* NbB2 (No. 65): DFT (PBEsol) unit-cell edge length a 3.099 Å, unit-cell edge length b 5.365 Å, c lattice constant 3.289 Å, density 6.957 g/cm³, mean NN distance 2.001 Å, average nearest-neighbor distance around Nb (CN = 12) 2.430 Å [lab value: NbB2 (hexagonal, P6/mmm): density 6.97 g/cm³]
* Sc3Ga2AlN6 (Cm), S substituting for N (site 4 of 6), 1 in 18: DFT (r2SCAN) total spin magnetic moment of the cell 0.926 μ_B, maximum site-projected spin moment 0.098 μ_B